At the DFT-r2SCAN level, NiSi3P4 (I-42m) ((001)-plane biaxial strain: +2%) shows a (001) out-of-plane strain of -1.774 %.
At the DFT-PBEsol level, zinc-blende ZnS ((001)-plane biaxial strain: +0.8%) (remark: doubtful) shows a (001) out-of-plane strain of -0.994 %.